First-principles data

formula, system, functional, remark, total electron-impact ionization cross section at 200 eV [Å²], total electron-impact ionization cross section at 500 eV [Å²], total electron-impact ionization cross section at 1000 eV [Å²]
gaseous WO2F2, name: difluorodioxotungsten, binary-encounter-Bethe (BEB) theory on G0W0 levels//ωB97X-D3(BJ), not checked against measurements, 8.20, 5.32, 3.36
gaseous CF3O, name: trifluoromethoxy radical, binary-encounter-Bethe (BEB) theory on G0W0 levels//ωB97X-D3(BJ), not checked against measurements, 5.79, 3.89, 2.50
gaseous WF5(OiPr), name: pentafluoro(isopropoxo)tungsten, binary-encounter-Bethe (BEB) theory on G0W0 levels//ωB97X-D3(BJ), not checked against measurements, 16.8, 10.7, 6.74
gaseous BF3(NH3), name: amminetrifluoroboron, binary-encounter-Bethe (BEB) theory on G0W0 levels//ωB97X-D3(BJ), not checked against measurements, 7.22, 4.70, 2.97